First-principles data

We ran DFT (r2SCAN) on alpha-Sn (Fd-3m) and found that its energy relative to the β-tin structure is -121.8 meV/atom.